Simulation summary

Task: estimate the HSE06 hybrid DFT result for C on N's site in amorphous AlN (remark: this method missed its lab check in oxides; a learned potential made the glass; only 2 of 6 sites gave a value).
Answer: σ[ε_vert(0→+1) − E_VBM] over sites 0.30 eV

Task: estimate the HSE06 hybrid DFT result for H at the O position in a-Hf–O (33.3 at.% Hf and 66.7 at.% O) (remark: this method missed its lab check; a learned potential made the glass; only 3 of 6 sites gave a value).
Answer: σ[ε_vert(0→-1) − E_VBM] over sites 0.20 eV and σ[ε_vert(-1→0) − E_VBM] over sites 0.45 eV